According to r²SCAN, Ag2InGaO4 (P-3m1) has a static relative permittivity of 10.0.
According to r2SCAN + spin-orbit coupling, electrons in CaCuP (P63/mmc) (remark: The undoped crystal's own electrons and holes change the coefficient by 10 μV/K or more up to 10²⁰ per cm³ at 300 K, up to 10²¹ at 600 K and up to 10²¹ at 900 K, and the second set's often at heavier doping and lower temperature too. Those values, of which some even have their sign reversed, hang on the overlap, and on giving electrons and holes the same relaxation time. r2SCAN can close a real gap. HSE06 gives these bands a gap of 0.40 eV) has a thermoelectric power (TEP) at 900 K with doping of 1e+18 per cubic centimetre of 23 μV/K, a thermoelectric power (TEP) at 900 K with doping of 1e+19 per cubic centimetre of 20 μV/K, a thermoelectric power (TEP) at 900 K with doping of 1e+20 per cubic centimetre of -17 μV/K and a thermoelectric power (TEP) at 900 K with doping of 1e+21 per cubic centimetre of -148 μV/K.
At the r2SCAN + spin-orbit coupling level, Nb2Se9 (P-1) (remark: The undoped crystal's own electrons and holes change the coefficient by 10 μV/K or more up to 10¹⁸ per cm³ at 600 K and up to 10¹⁹ at 900 K, and the second set's often at heavier doping and lower temperature too. Those values, of which some even have their sign reversed, hang on the gap, and on giving electrons and holes the same relaxation time. r2SCAN usually makes a gap too narrow. HSE06 gives these bands a gap of 1.48 eV) shows an intrinsic conductivity per unit relaxation time (σ/τ) along the best-conducting principal axis at T = 600 K of 0.0037 ×10¹⁸ per Ω m s, an intrinsic conductivity per unit relaxation time (σ/τ) along the best-conducting principal axis at T = 900 K of 0.11 ×10¹⁸ per Ω m s, an undoped conductivity-to-relaxation-time ratio in the second most conductive principal direction at 600 K of 0.0012 ×10¹⁸ per Ω m s, an undoped conductivity-to-relaxation-time ratio in the second most conductive principal direction at 900 K of 0.029 ×10¹⁸ per Ω m s, an undoped electrical conductivity over relaxation time along the third principal axis at 600 K of 0.00069 ×10¹⁸ per Ω m s and an undoped electrical conductivity over relaxation time along the third principal axis at 900 K of 0.018 ×10¹⁸ per Ω m s.
At the r²SCAN level, Y4CuO7 (C2/m) (remark: without LO-TO splitting) shows a highest Γ-point phonon frequency of 606 1/cm.
According to HSE06 + spin-orbit coupling, Li2Si (R-3m) has an intrinsic carrier conc. (T = 300 K) of 3.9e+21 cm^-3, an intrinsic carrier conc. (T = 600 K) of 4e+21 cm^-3 and an intrinsic carrier conc. (T = 900 K) of 4e+21 cm^-3.
At the r2SCAN + spin-orbit coupling level, AsSe2 (C2/m) (remark: The undoped crystal's own electrons and holes change the coefficient by 10 μV/K or more up to 10¹⁹ per cm³ at 900 K, and the second set's often at heavier doping and lower temperature too. Those values hang on the gap, and on giving electrons and holes the same relaxation time. r2SCAN usually makes a gap too narrow. HSE06 gives these bands a gap of 1.06 eV) shows a 600 K conductivity-to-relaxation-time ratio (undoped) of 0.012 ×10¹⁸ per Ω m s and a 900 K conductivity-to-relaxation-time ratio (undoped) of 0.21 ×10¹⁸ per Ω m s.
According to r2SCAN+rVV10, ordered AlSb0.5P0.5 (P-4m2) (calculated at 600 K) has a phonon frequency below which 50% of the heat is carried for a grain size of 100 nm of 78 1/cm and a phonon frequency below which 90% of the heat is carried for a grain size of 100 nm of 179 1/cm.
At the HSE06 + spin-orbit coupling level, n-type carriers in hexagonal elpasolite Cs2NaAlF6 shows a thermoelectric power (TEP) at 300 K with doping of 1e+18 per cubic centimetre of -395 μV/K, a thermoelectric power (TEP) at 300 K with doping of 1e+19 per cubic centimetre of -205 μV/K and a thermoelectric power (TEP) at 300 K with doping of 1e+20 per cubic centimetre of -64 μV/K.
According to r2SCAN + spin-orbit coupling, n-type carriers in BaAgSeF (P4/nmm) has a maximum S²σ/τ at 300 K of 2.3 ×10¹⁰ W/(m K² s), a maximum S²σ/τ at 600 K of 6.1 ×10¹⁰ W/(m K² s) and a maximum S²σ/τ at 900 K of 10 ×10¹⁰ W/(m K² s).
At the r2SCAN+rVV10 level, MgCd4S5 (I-4) (at 300 K) shows a cubic anharmonic force as a percentage of the harmonic force at classical thermal displacements of 23, a percentage contribution of four-phonon processes to the scattering of heat-carrying phonons of 22 and a wave-like tunneling share of κL in percent of 1.
At the r²SCAN level, CaAu2F8 (P4/mcc) (calculated at 300 K) shows a cubic anharmonic force as a percentage of the harmonic force at classical thermal displacements of 17, a percentage contribution of four-phonon processes to the scattering of heat-carrying phonons of 18 and a wave-like tunneling share of κL in percent of 24.
According to r²SCAN, Na3Ca3InP4 (P6_3mc) has a highest polar LO phonon frequency of 348 1/cm.
According to r2SCAN + spin-orbit coupling, p-type transport in C8H8CaO8 (P-1) (remark: The holes are so heavy that they may hop rather than move in bands, which the calculation assumes) has a thermoelectric power (TEP) at 300 K with doping of 1e+18 per cubic centimetre of 725 μV/K, a thermoelectric power (TEP) at 300 K with doping of 1e+19 per cubic centimetre of 526 μV/K, a thermoelectric power (TEP) at 300 K with doping of 1e+20 per cubic centimetre of 326 μV/K and a thermoelectric power (TEP) at 300 K with doping of 1e+21 per cubic centimetre of 109 μV/K.
According to r²SCAN, Ta8CN7 (Fm-3m) (remark: has imaginary modes; without LO-TO splitting) has a highest Γ-point phonon frequency of 703 1/cm.
According to r²SCAN, NaSbO3 (Fd-3m) (at 300 K) has a cubic anharmonic force as a percentage of the harmonic force at classical thermal displacements of 14, a percentage contribution of four-phonon processes to the scattering of heat-carrying phonons of 16 and a wave-like tunneling share of κL in percent of 14.
At the r2SCAN + spin-orbit coupling level, n-type carriers in Ba2Ti7O16 (R-3) (remark: The electrons are so heavy that they may hop rather than move in bands, which the calculation assumes) shows a thermoelectric power (TEP) at 300 K with doping of 1e+18 per cubic centimetre of -812 μV/K, a thermoelectric power (TEP) at 300 K with doping of 1e+19 per cubic centimetre of -614 μV/K, a thermoelectric power (TEP) at 300 K with doping of 1e+20 per cubic centimetre of -415 μV/K and a thermoelectric power (TEP) at 300 K with doping of 1e+21 per cubic centimetre of -218 μV/K.
According to r2SCAN+U, SrCaCoF7 (Pnma) has a root-mean-square displacement of cobalt atoms along a at 298 K of 0.090 Å, a Co rms displacement from equilibrium along b, ⟨u_b²⟩^(1/2), at 298 K of 0.084 Å, a root-mean-square displacement of cobalt along the c axis at 298 K of 0.079 Å, a root-mean-square displacement of fluorine atoms along a at 298 K of 0.144 Å, a F rms displacement from equilibrium along b, ⟨u_b²⟩^(1/2), at 298 K of 0.130 Å and a root-mean-square displacement of fluorine along the c axis at 298 K of 0.125 Å.
According to r²SCAN, La3GaO6 (Cmc21) has a root-mean-square displacement of oxygen atoms along a at 298 K of 0.094 Å, an O rms displacement from equilibrium along b, ⟨u_b²⟩^(1/2), at 298 K of 0.088 Å and a root-mean-square displacement of oxygen along the c axis at 298 K of 0.085 Å.
According to HSE06 + spin-orbit coupling, n-type carriers in RuAsP (Pmn2_1) has a thermoelectric power (TEP) at 600 K with doping of 1e+18 per cubic centimetre of -601 μV/K, a thermoelectric power (TEP) at 600 K with doping of 1e+19 per cubic centimetre of -403 μV/K, a thermoelectric power (TEP) at 600 K with doping of 1e+20 per cubic centimetre of -214 μV/K and a thermoelectric power (TEP) at 600 K with doping of 1e+21 per cubic centimetre of -72 μV/K.
According to r²SCAN, beta-MgSO4 has a highest lattice vibrational frequency of 1290 1/cm, a frequency of the uppermost LO branch as q → 0 of 1290 1/cm, a DOS-weighted average phonon frequency ωav of 521 1/cm, a Debye temperature ΘD based on the mean phonon frequency ⟨ω⟩ of 1000 K, a maximum phonon gap of 281 1/cm and a zero-point vibrational energy (ZPVE) of 96.9 meV/atom.
At the r2SCAN+rVV10 level, GdUH2I4 (P-6m2) (calculated at 600 K) shows a κL along a of 3.4 W m⁻¹ K⁻¹, a lattice contribution to the b-axis thermal conductivity of 3.4 W m⁻¹ K⁻¹ and a κL along c of 0.38 W m⁻¹ K⁻¹.
At the r2SCAN+rVV10 level, Ba2CrS3 (Pnma) shows a highest lattice vibrational frequency of 318 1/cm, a DOS-weighted average phonon frequency ωav of 156 1/cm, a Debye temperature ΘD based on the mean phonon frequency ⟨ω⟩ of 299 K, a maximum phonon gap of 20 1/cm, a zero-point vibrational energy (ZPVE) of 29.0 meV/atom and a constant-volume specific heat (Cv, 298 K) of 0.335 J/g·K.
According to r2SCAN+rVV10 and r2SCAN, InGeAsS (P3m1) has an elastic constant C11 of 106 GPa, an elastic constant C12 of 26.3 GPa, an elastic constant C13 of 15.4 GPa, an elastic constant C33 of 27.4 GPa, an elastic constant C44 of 12.4 GPa and an elastic constant C14 of -7.4 GPa.
At the HSE06 + spin-orbit coupling level, n-type carriers in perovskite NaMgF3 (Pnma) shows a thermoelectric power (TEP) at 600 K with doping of 1e+18 per cubic centimetre of -505 μV/K, a thermoelectric power (TEP) at 600 K with doping of 1e+19 per cubic centimetre of -309 μV/K and a thermoelectric power (TEP) at 600 K with doping of 1e+20 per cubic centimetre of -132 μV/K.
At the r2SCAN+rVV10 level, TlScTe2 (R-3m) shows a root-mean-square displacement of thallium along the c axis at 298 K of 0.143 Å, a √⟨u_⊥c²⟩ of Tl at 298 K of 0.154 Å, a root-mean-square displacement of scandium along the c axis at 298 K of 0.114 Å, a √⟨u_⊥c²⟩ of Sc at 298 K of 0.099 Å, a root-mean-square displacement of tellurium along the c axis at 298 K of 0.107 Å and a √⟨u_⊥c²⟩ of Te at 298 K of 0.098 Å.
According to r²SCAN, HfNb(PO4)3 (R3c) has an elastic constant C11 of 218 GPa, an elastic constant C12 of 110 GPa, an elastic constant C13 of 90.5 GPa, an elastic constant C33 of 79.7 GPa, an elastic constant C44 of 55.2 GPa and an elastic constant C14 of -13.9 GPa.
According to r2SCAN+rVV10 and r2SCAN, K2SmP2S7 (C2) (remark: signs depend on the cell's orientation) has a piezoelectric constant e34 of 0.00 C m⁻² and a piezoelectric constant e36 of 0.02 C m⁻².
At the r²SCAN level, Ca7IrN6 (Ibam) shows a highest lattice vibrational frequency of 699 1/cm, a DOS-weighted average phonon frequency ωav of 287 1/cm, a Debye temperature ΘD based on the mean phonon frequency ⟨ω⟩ of 551 K, a maximum phonon gap of 70 1/cm, a zero-point vibrational energy (ZPVE) of 53.4 meV/atom and a constant-volume specific heat (Cv, 298 K) of 0.525 J/g·K.
According to r²SCAN, Sr3UO6 (P2_1/c) has a vibrational Helmholtz energy A_vib at 50 K of 50 meV/atom, a vibrational Helmholtz energy A_vib at 100 K of 47 meV/atom, a vibrational Helmholtz energy A_vib at 200 K of 33 meV/atom, a vibrational Helmholtz energy A_vib at 298 K of 10 meV/atom, a vibrational Helmholtz energy A_vib at 600 K of -98 meV/atom and a vibrational Helmholtz energy A_vib at 1000 K of -300 meV/atom.
At the HSE06 + spin-orbit coupling level, p-type transport in ZnCN2 (R-3m) shows a maximum S²σ/τ at 300 K of 64 ×10¹⁰ W/(m K² s), a maximum S²σ/τ at 600 K of 120 ×10¹⁰ W/(m K² s) and a maximum S²σ/τ at 900 K of 160 ×10¹⁰ W/(m K² s).
At the r²SCAN level, MgZnO2 (R-3m) shows a static relative permittivity of 15.7.
At the PBEsol + spin-orbit coupling level, Hf6GaBi2 (P-62m) shows a ρ(300 K) of 53.0 micro-ohm cm.